Simulation summary

## MnCN$_{2}$ (R$\bar{3}$m)
DFT-r2SCAN results
spin-spiral stabilization energy relative to the most stable collinear configuration: 0.0 meV per magnetic atom
twist rate of the spin spiral: 0 ° per nm
spin-spiral turn angle between the closest neighbors that turn, measured from collinear alignment: 0.00 °
fractional lowering of the spin-twist energy by competing exchange: 40 %

## grattarolaite (Fe$_{3}$O$_{3}$(PO$_{4}$))
r²SCAN+U+rVV10 results
spin-spiral stabilization energy relative to the most stable collinear configuration: 0.0 meV per magnetic atom
twist rate of the spin spiral: 0 ° per nm
spin-spiral turn angle between the closest neighbors that turn, measured from collinear alignment: 0.00 °